Calculated properties

intermetallic TiRh$_{5}$Zn$_{2}$ (100) surface (space group I4/mmm), 7.8 Å thick by HSE12 → WF 4.73 eV
TiTe (space group P4/nmm), neutral Te vacancy, 32-atom cell, Ti-rich by r2SCAN meta-GGA (remark: doubtful: it includes the strain energy of another functional's geometry) → formation energy 1.01 eV
FeCoPt (space group Imm2) by DFT (PBEsol) → unit-cell parameter a 2.632 Å, unit cell dimension b 3.568 Å, c lattice constant 7.940 Å, density 13.80 g/cm3, average distance from each atom to its closest neighbor 2.551 Å, shortest interatomic contact 2.532 Å
PtAg (space group Pmmn), (010) surface, 4.7 Å film by r2SCAN meta-GGA → WF 5.22 eV
intermetallic LaIr$_{2}$In$_{2}$ (100) surface (space group I4/mmm), 8.6 Å thick by BEEF-vdW → WF 4.15 eV
molybdenum silver chloride (MoAgCl$_{6}$) (space group R-3), Nb substitutional on Mo, 1-in-4 replacement by r2SCAN meta-GGA → near-Fermi-level density of states (DOS, window half-width ≈ 0.4 eV) 0.304 states/eV per atom, spin polarisation near the Fermi level 96.39 %, total spin moment m$_{s}$ of the cell 3 μ_B, largest atomic spin magnetic moment 0.959 μ_B
yttrium scandium telluride (YScTe) (space group P4/nmm) by DFT-LDA → near-Fermi-level density of states (DOS, window half-width ≈ 0.4 eV) 0.861 states/eV per atom
yttrium bismuth oxide (Y$_{2}$BiO$_{2}$) (space group Fmmm) by DFT (PBEsol) (remark: doubtful: it relaxed to a cell whose proportions differ from the given one's by over 8%) → volume per atom 19.6 Å³/atom